{"compound": "amorphous InGaZnO4", "system": "Ga atom (bonded to 4 O; 3.61 Å from the defect) at interstitial H (charge -1; as H on metal; nearest metals Zn at 1.6 Å, Zn at 1.7 Å, Zn at 3.0 Å, Ga at 3.1 Å and Zn at 3.2 Å)", "method": "LAK on r2SCAN geometries", "remark": "such values missed their lab check; a learned potential made the glass; usually not the lowest form at this charge", "quadrupole coupling C_Q of ⁷¹Ga [MHz]": -15.4}
{"compound": "wz-GaN:Ca,Zr with 25% Ca and 25% Zr as percentages of all cation sites", "system": "zero pressure, one Ga24Ca12Zr12N48 SQS, single-domain state", "method": "r2SCAN+rVV10", "clamped-ion piezoelectric constant e33 [C/m²]": -0.72, "internal-strain part of the piezoelectric constant e33 [C/m²]": 3.01, "clamped-ion elastic constant C33 [GPa]": 306}
{"compound": "free pair of neutral barium and tungsten atoms", "system": "lowest-lying state found, measured from the free-atom dissociation limit", "method": "scalar-relativistic MP2", "remark": "not checked against measurements; lacks spin-orbit coupling, which matters here", "interaction energy (1.2 Å apart) [eV]": 133.9, "interaction energy (1.3 Å apart) [eV]": 87.33, "interaction energy (1.4 Å apart) [eV]": 56.99, "interaction energy (1.5 Å apart) [eV]": 36.71, "interaction energy (1.6 Å apart) [eV]": 22.92, "interaction energy (1.8 Å apart) [eV]": 7.985}
{"compound": "amorphous InGaZnO_x (In/Ga/Zn molar ratio 3/1/1)", "system": "O atom (bonded to 2 In and 2 Zn; 2.65 Å from the defect) at an O vacancy (charge 0; the missing O was bonded to 2 In and 1 Zn; nearest metals In at 1.7 Å, Zn at 1.8 Å, In at 1.9 Å, In at 3.3 Å and Zn at 3.3 Å)", "method": "LAK on r2SCAN geometries", "remark": "such values missed their lab check; a learned potential made the glass; it may ionize in a larger cell; includes a lasting rearrangement of the glass", "quadrupole coupling C_Q of ¹⁷O [MHz]": -2.70}
{"compound": "a free-standing (101) film of 5 cation layers cut from tetragonal (P42/nmc) Hf0.5Zr0.5O2", "system": "indexed on a 3.6 × 3.6 × 5.2 Å cell, Hf and Zr in alternate planes, with 1 × (O added as a peroxide) on each face per 45 Å² cell", "method": "r2SCAN+rVV10", "remark": "not checked against measurements", "mean bond length of O bound to 3 cations (at the surface) [Å]": 2.17, "mean Bader charge of O bound to 3 cations (at the surface) [e]": -1.33, "mean bond length of O bound to 4 cations (at the surface) [Å]": 2.20, "mean Bader charge of O bound to 4 cations (at the surface) [e]": -1.34, "mean bond length of peroxide O bound to 1 cation (at the surface) [Å]": 2.05, "mean Bader charge of peroxide O bound to 1 cation (at the surface) [e]": -0.62}
{"compound": "amorphous HfO2 with 6.7 OH per nm², after adsorbing 5.0 HCl per nm²", "system": "removal of one surface atom as HfCl4(g), 1.20 nm² cell", "method": "r2SCAN+rVV10", "remark": "not checked against measurements; a rebuilt layer, which a real surface needn't reach; an upper bound; one patch of a glass that a learned potential made", "removal energy (at the easiest site found, with any ligands taken from the surface) [eV]": 5.19}
{"compound": "an O vacancy near the interface of Al2SiO5 on GaN(0001)", "system": "0.8 Å into the amorphous Al2SiO5 from interface 1, the Ga face, (0001), of GaN against Al2SiO5, total charge +1, reaction: H in the O vacancy → the vacancy + H on a nearby anion", "method": "r2SCAN meta-GGA", "remark": "one path at one site in one model; the products have a lower arrangement; only H's modes are counted; not checked against measurements", "zero-point correction to the forward barrier (with hydrogen) [eV]": -0.075, "zero-point correction to the forward barrier (with deuterium) [eV]": -0.053, "zero-point correction to the reverse barrier (with hydrogen) [eV]": -0.138, "zero-point correction to the reverse barrier (with deuterium) [eV]": -0.098, "zero-point correction to the reaction energy (with hydrogen) [eV]": 0.063, "zero-point correction to the reaction energy (with deuterium) [eV]": 0.045}
{"compound": "the Ti-terminated C49 TiSi2(010) / 4 atomic planes of hcp Ru(0001) / Ti-terminated C49 TiSi2(010) junction", "system": "listed from the bottom up, matched at 6:12:6 surface cells, strained by up to 2.4%, each crystal's close-packed rows turned from the last one's by 13° then 13°", "method": "r2SCAN + Landauer transport", "remark": "this method missed its lab check on sharp joins of pure metals; an idealized interface", "specific resistance [fΩ m²]": 11.4, "mean electron reflection probability [%]": 71.2, "Landauer conductance per area [×10¹⁵ S/m²]": 0.06233}
{"compound": "a-Ta2O5 with a surface OH coverage of 4.7 per nm²", "system": "reaction O-[C5H13O2Si]* + Hf(NMe2)4 → O-Hf(NMe2)3* + [C5H13O2Si]NMe2 (Hf(NMe2)4 = tetrakis(dimethylamido)hafnium) at a full inhibitor layer of trimethoxy(propyl)silane (bound by Si(nPr)(OMe)3 + H* → SiC5H13O2* + CH4O; 1.6 per nm²), less one molecule per cell,, supercell area of 1.27 nm²", "method": "r2SCAN+rVV10", "remark": "not checked against measurements; one patch of a glass that a learned potential made; other bonds change too; the slab has a lower form", "reaction energy (from the separated reactants to the adsorbed products) [eV]": -0.14, "reaction energy (from the separated reactants to the separated products) [eV]": -1.48}
{"compound": "amorphous In-Zn-O with In:Zn = 1:2", "system": "H atom (neighbours Zn at 1.60 Å (which has 3 O), In at 1.96 Å (5 O); nearest O at 2.39 and 2.46 Å) at interstitial H (charge -1; as H on metal; nearest metals Zn at 1.6 Å, In at 2.0 Å, Zn at 2.3 Å, Zn at 2.8 Å and In at 3.3 Å)", "method": "LAK on r2SCAN geometries", "remark": "such values missed their lab check, which had only other elements; a learned potential made the glass; usually not the lowest form at this charge", "quadrupole coupling C_Q of ²H [MHz]": 0.067, "field-gradient asymmetry η": 0.36}
{"compound": "one hydrogen atom introduced into the amorphous Ir45Ta55 structure", "system": "average over simulation cells, without tunneling correction", "method": "RPBE + harmonic transition-state theory on rescaled r2SCAN geometries and vibrations", "remark": "the same calculation in r2SCAN missed its lab check on diffusion barriers; for H in metallic glasses such barriers are mostly above the measured ones; a learned potential made the glass; may be off by several orders of magnitude", "log10 of the diffusivity in m²/s (25 °C)": -21.8, "log10 of the diffusivity in m²/s (100 °C)": -18.7, "log10 of the diffusivity in m²/s (400 °C)": -13.2}
{"compound": "Ir", "space_group": "Fm-3m", "system": "under a constant hydrostatic tension of 2 GPa, in tension along [100], other stresses relaxed, stress and strain counted from the hydrostatic state", "method": "r2SCAN meta-GGA", "stiffness of the softest long-wavelength acoustic wave (at 10% tensile strain) [GPa]": 128.6}
{"compound": "freestanding ZrO2 membrane with (100) faces and 8 cation layers, derived from the tetragonal P42/nmc polymorph", "system": "Miller indices referred to a 3.6 × 3.6 × 5.2 Å cell, 4 H2O adsorbed per 37 Å² surface cell on each side", "method": "r2SCAN+rVV10", "remark": "not checked against measurements", "surface stress along the cell's 5.20 Å edge (positive if tensile) [N/m]": -0.43, "surface stress perpendicular to the cell's 5.20 Å edge (positive if tensile) [N/m]": 2.28, "magnitude of the shear surface stress along the cell's 5.20 Å edge [N/m]": 0.17}
{"compound": "amorphous SiO2 surface with 4.1 OH nm⁻²", "system": "etch step (*O)3SiF + HF(g) → (*O)2SiF2 + *OH (HF breaking the Si-O back bond), one Si at the site coordinated before the step to F at 1.58 Å and O at 1.60, 1.61 and 1.63 Å, 1.45 nm² simulation cell", "method": "ωB97M-V//r2SCAN+rVV10", "remark": "r2SCAN+rVV10 missed its lab check on barriers; one patch of a glass that a learned potential made; one site of one small amorphous model; the reference surface relaxed to a lower form; the surface is metastable, as it has a lower form", "activation barrier (from the adsorbed state) [eV]": 1.32, "transition-state energy (relative to the separated reactants) [eV]": 0.88, "reverse barrier [eV]": 2.21}
{"compound": "splitting of chemisorbed SiCl2N(CH3)2 into adsorbed SiClN(CH3)2 and a chlorine adatom on Si-terminated C54-type TiSi2(111)", "method": "RPBE//rev-vdW-DF2", "remark": "not checked against measurements", "reaction energy (each species adsorbed separately) [eV]": 0.33}
{"compound": "the reaction WF6* + Si* → WF5* + SiF* on W(110)", "method": "rev-vdW-DF2", "remark": "this method puts whole depositions too far uphill; an adsorbed state has a lower form, perhaps behind a barrier", "reaction energy (each species adsorbed separately) [eV]": -2.30}
{"compound": "the reaction CH3CHCH* → CH3CHC* + H* on Al-terminated Al3Ti(110)", "method": "rev-vdW-DF2", "remark": "not checked against measurements", "reaction energy (each species adsorbed separately) [eV]": 0.06}
{"compound": "O vacancy filled by one H in amorphous In-Ga-Zn oxide, In:Ga:Zn atomic ratio 10:1:1", "system": "H attached to both Ga (1.63 Å) and Zn (1.88 Å), 2.70 Å from the closest O, charge state q = +1", "method": "r2SCAN meta-GGA", "remark": "a learned potential made the glass; this method's wavenumbers just missed their lab check", "highest harmonic wavenumber of H [cm-1]": 1672, "Bader charge of H [e]": -0.45}
{"compound": "Mo(321) with adsorbed NHNH", "method": "optB88-vdW//rev-vdW-DF2", "remark": "the same calculation in rev-vdW-DF2 missed its lab check on binding energies", "harmonic free energy of adsorption at 10 Pa (200 °C) [eV]": -2.25, "harmonic free energy of adsorption at 10 Pa (300 °C) [eV]": -1.99, "harmonic free energy of adsorption at 10 Pa (400 °C) [eV]": -1.73}
{"compound": "clean Ru(0001)", "system": "full inhibitor layer of butanoic acid (bound by nPrCOOH → C4H7O2* + ½ H2), 6.3 molecules per nm² in a 1.57 nm² surface cell", "method": "r2SCAN+rVV10", "mean length of the O-Ru bonds to the surface [Å]": 2.09, "mean Bader charge of a molecule's largest adsorbed fragment [e]": -0.59, "change in the cell's dipole moment from the uninhibited surface (positive if its positive end points outward) [e Å]": 1.49}
{"compound": "N-vacancy defect near the interface between Si3N4 and Si(001)", "system": "a-Si3N4 side, 2.3 Å from interface 2, site with 3 Si nearest neighbors", "method": "r2SCAN meta-GGA", "remark": "one site in one model; shallow levels aren't counted; includes a wider rearrangement of the stack; probably a metastable form", "stable charge with the Fermi level at the VBM of Si [e]": 1, "stable charge with the Fermi level at the CBM of Si [e]": -1}
{"compound": "the reaction CCN* → C2* + N* on Rh(111)", "method": "RPBE//rev-vdW-DF2", "activation barrier from the adsorbed reactant [eV]": 2.53}
{"compound": "free pair of neutral beryllium and calcium atoms", "system": "lowest-lying state found, measured from the free-atom dissociation limit", "method": "scalar-relativistic ωB97M-V", "remark": "not checked against measurements", "interaction energy (0.7 Å apart) [eV]": 101.5, "interaction energy (0.8 Å apart) [eV]": 66.35, "interaction energy (0.9 Å apart) [eV]": 43.17, "interaction energy (1 Å apart) [eV]": 28.44, "interaction energy (1.1 Å apart) [eV]": 19.29, "interaction energy (1.2 Å apart) [eV]": 13.66}
{"compound": "the reaction Ni(dmap)* → Ni(CH3N(CH3)CH2C(CH3)O)* + H* on Ni/Si-terminated NiSi(010) (axes b < a < c)", "system": "dmap: 1-dimethylamino-2-propoxide", "method": "optB88-vdW//rev-vdW-DF2", "remark": "the same calculation in rev-vdW-DF2 missed its lab check; the barrier may be too low, as DFT didn't follow the whole path", "activation barrier from the adsorbed reactant [eV]": 1.52}